Simulation summary

Task: estimate the DFT (LDA) result for CoMo$_3$ in Pm$\bar{3}$n, cubic.
Answer: density of states within about 0.4 eV of the Fermi level 1.222 states/eV per atom, spin polarisation near the Fermi level -10.03 % and largest spin moment on one atom 0.656 μB

Q: What does AM05 give for NbTi$_6$V$_2$Zn$_3$ in Cmmm, orthorhombic?
A: The density of states within about 0.4 eV of the Fermi level is 1.329 states/eV per atom.

Q: What does r2SCAN-L give for Mg$_2$Si$_2$Y in P4/mmm, tetragonal?
A: The density of states within about 0.4 eV of the Fermi level is 0.308 states/eV per atom.

Task: estimate the r2SCAN+SOC result for HfTi2CN in Imm2.
Answer: density of states within about 0.4 eV of the Fermi level 0.394 states/eV per atom and energy of mixing from HfTi2N2 and HfTi2C2 in the Immm structure -27.15 meV/atom